Within PET-OMat-S (machine-learned potential), a 2D slab of ordered TaTe0.5S1.5 (remark: doubtful: the cell and its end members may not have kept one structure) is found to have an alloy formation energy referenced to the corresponding TaS2 and TaTe2 sheets of -7.738 meV per atom.